Compound & System & Theory & Remark & Result \\
\hline
thermal ALD of CuAl on Al/Cu-terminated η2-CuAl(001) (axes b < c < a) from Cu(P(CH3)3)Cp, then Al(CH3CH(CH2)CH3)3 & doses: 10 Pa for 2 s then 100 Pa for 10 s, with 5 s purges & a mean-field microkinetic model on rev-vdW-DF2 (worse than guessing on published processes) & this model missed its lab check; the precursor already loosens a ligand as it lands; the model has no sink for the precursor's carbon, so any that stays limits growth; unlimited, CVD-like growth from an endless supply of gas, off the film's composition, with solid C favoured; the amount may depend on the film's assumed reach; the co-reactant alone keeps depositing its own metal & net growth per cycle (GPC) of Al at 300 °C 1.3e+06 atoms/nm²; net growth per cycle (GPC) of Cu at 300 °C 30 atoms/nm² \\
thermal ALD of Ni₂Al₃ on Al-terminated Ni₂Al₃(10-11) using NiCl₂ followed by AlH₃(N(CH₃)₃) & doses: 10 Pa for 2 s then 100 Pa for 10 s, with 5 s purges & a mean-field microkinetic model on r²SCAN+rVV10//rev-vdW-DF2 (worse than guessing on published processes) & this model missed its lab check; growth may be false or begin too cold, as the functionals may put it too far downhill; growth from the precursor alone may be false; some by-products' volatility is assumed; growth, off the film's composition; the co-reactant alone keeps depositing its own metal & net growth per cycle (GPC) of Al at 100 °C 28 atoms/nm²; net growth per cycle (GPC) of Ni at 100 °C 5.7 atoms/nm² \\